DFT results

A (0 0 1) slab of Cu13Ag7 [P1, #1] was studied in DFT-r2SCAN, where its γ_surf equals 1.13 J/m2.
a SrNb2O6(010)/GaAs(110) stack was studied in r²SCAN+rVV10, where its interface separation energy equals 0.549 J/m2, its shortest nearest-neighbor distance across the interface equals 2.00 Å and its interfacial dipole equals -1.04 eV.
BaB2O4(11-20) on top of PbSe(111) was studied in r²SCAN+rVV10 with HSE06 band edges, where its valence band discontinuity ΔEv (positive if higher in BaB2O4) equals -3.45 eV and its conduction band discontinuity ΔEc (positive if higher in BaB2O4) equals 2.96 eV.
Within r²SCAN+rVV10, Pbcn FeAl3Si2(001) on Pm-3m KMnF3(100) (remark: this method failed a lab check: work of separation) is found to have an interface separation energy of 1.49 J/m2.
Bi2Se3(0001) on top of ScTaO4(010) was studied in r²SCAN+rVV10 with HSE06 band edges, where its valence band discontinuity ΔEv (positive if higher in Bi2Se3) equals 2.13 eV and its conduction band discontinuity ΔEc (positive if higher in Bi2Se3) equals -3.44 eV.
C2/m As2Te3(001) on C2/c LuNbO4(110) was studied in r²SCAN+rVV10 with HSE06 band edges, where its valence band discontinuity ΔEv (positive if higher in As2Te3) equals 2.61 eV and its conduction band discontinuity ΔEc (positive if higher in As2Te3) equals -1.93 eV.
a Mo5Ge3(110)/Bi(01-12) stack was studied in r²SCAN+rVV10, where its interface separation energy equals 1.96 J/m2, its shortest nearest-neighbor distance across the interface equals 2.86 Å and its junction contact potential equals 0.640 eV.
Within r²SCAN+rVV10, a Nd(0001)/Nb(110) stack is found to have an interface separation energy of 2.78 J/m2, a shortest nearest-neighbor distance across the interface of 2.92 Å and a junction contact potential of -1.36 eV.
Within r²SCAN+rVV10, P42/mnm MgF2(100) on Fm-3m BaS(100) is found to have an interface separation energy of 0.611 J/m2, a shortest nearest-neighbor distance across the interface of 2.53 Å and an interfacial dipole of 1.87 eV.
Within r²SCAN+rVV10 with HSE06 band edges, KF(100) on top of LiBr(100) is found to have a valence band discontinuity ΔEv (positive if higher in KF) of -2.42 eV and a conduction band discontinuity ΔEc (positive if higher in KF) of -0.155 eV.
Zr2MoIn [P4/mmm, #123] was studied in DFT-r2SCAN, where its volumetric mass density equals 7.98 g/cm³, its signed distance to the hull of all other phases (positive above) equals 9 meV/atom, its crystal binding energy relative to isolated atoms equals 5.13 eV/atom and its DOS at EF equals 0.55 per eV per atom.
Within r²SCAN+rVV10, a BAs(110)/tetragonal PbTiO3(100) stack is found to have an interface separation energy of 0.809 J/m2, a shortest nearest-neighbor distance across the interface of 1.40 Å and an interfacial dipole of 0.990 eV.